Compound & Symmetry & System & Functional & Remark & Result \\
\hline
intermetallic Sr₂Zn₄InAl₃ & P4̄m2, #115 & point defect V_Al⁰ (4-fold site), cell size N_atoms = 30 & HSE03 & - & density of states N(E) averaged over approximately E_F ± 0.4 eV 0.385 states/eV per atom \\
intermetallic FePtPdNi₅ & Amm2, #38 & point defect Au_Pt, 1 out of 4 & PBEsol & - & density of states N(E) averaged over approximately E_F ± 0.4 eV 1.179 states/eV per atom; cell spin magnetic moment 26.24 Bohr magnetons; largest on-site spin moment 2.969 Bohr magnetons \\
B1 ScSe & - & point defect Ta_Sc, 1 out of 16 & PBEsol & - & density of states N(E) averaged over approximately E_F ± 0.4 eV 0.616 states/eV per atom \\
TiCuAl2 & Cm & Ta substituting for Ti, 1 in 9 & PBEsol & - & density of states N(E) averaged over approximately E_F ± 0.4 eV 0.622 states/eV per atom \\
ordered Ta₀.₆Nb₀.₄W & P2/m, #10 & point defect Nb_W⁰ (next to 2 Nb, 2 Ta and 4 W), cell size N_atoms = 40 & rev-vdW-DF2 & - & density of states N(E) averaged over approximately E_F ± 0.4 eV 0.789 states/eV per atom \\
intermetallic Zr₈Bi & I4/mmm, #139 & point defect Biᵢ⁰, cell size N_atoms = 27 & LDA & - & density of states N(E) averaged over approximately E_F ± 0.4 eV 1.118 states/eV per atom \\
In₃GaS₄Te₂ & Cm, #8 & point defect As_S (site 4 of 4), 1 out of 12 & r2SCAN+SOC & - & density of states N(E) averaged over approximately E_F ± 0.4 eV 0.149 states/eV per atom \\
intermetallic Nb₂VPd₉ & P4/mmm, #123 & point defect Mo_Nb, 1 out of 4 & r2SCAN & doubtful: the average over energy may be far from the value at the Fermi level itself, and can even change the other way & density of states N(E) averaged over approximately E_F ± 0.4 eV 0.580 states/eV per atom; spin polarisation in the vicinity of the Fermi level 56.77 % \\
intermetallic Ba₂MgZn₃Ga₄ & P4̄m2, #115 & point defect Baᵢ⁰, cell size N_atoms = 30 & r2SCAN+SOC & - & density of states N(E) averaged over approximately E_F ± 0.4 eV 0.407 states/eV per atom \\
molybdenum vanadium rhenium sulfide (Mo₂VReS₈) & Cm, #8 & - & r2SCAN+D3(BJ) & - & density of states N(E) averaged over approximately E_F ± 0.4 eV 0.385 states/eV per atom \\
barium lanthanum antimonide (BaLa₅Sb₆) & C2/m, #12 & - & SG4 & - & density of states N(E) averaged over approximately E_F ± 0.4 eV 0.528 states/eV per atom \\
LaAuIn5 & P4/mmm & Cd substituting for In (12-fold site), 1 in 20 & PBEsol & - & density of states N(E) averaged over approximately E_F ± 0.4 eV 0.430 states/eV per atom \\
intermetallic Mg₂LaCo₉ & R3̄m, #166 & point defect Fe_Co (6-fold site), doped with 3.7% iron & PBEsol & - & density of states N(E) averaged over approximately E_F ± 0.4 eV 1.219 states/eV per atom; spin polarisation in the vicinity of the Fermi level -61.70 %; cell spin magnetic moment 38.07 Bohr magnetons; largest on-site spin moment 2.291 Bohr magnetons \\
Ta4AlS8 & F-43m & V substituting for Ta, 25% V & LDA & - & density of states N(E) averaged over approximately E_F ± 0.4 eV 0.471 states/eV per atom \\
LaAgZn2 & Fm-3m & neutral La vacancy, 32-atom cell & vdW-DF3-opt2 & - & density of states N(E) averaged over approximately E_F ± 0.4 eV 0.579 states/eV per atom \\
intermetallic Sr₂Zn₅Sn₃ & P4mm, #99 & point defect V_Sn⁰ (site 2 of 3), cell size N_atoms = 30 & HSE06 & - & density of states N(E) averaged over approximately E_F ± 0.4 eV 0.277 states/eV per atom \\